First-principles data

[DFT (PBEsol)] antifluorite Li2Te (space group Fm-3m), (111) face, slab thickness = 11.3 Å: surface energy per unit area = 0.27 J/m²
[DFT (PBEsol)] Nb2CN (space group Pmmn), (001) face, slab thickness = 6.3 Å: surface energy per unit area = 2.19 J/m²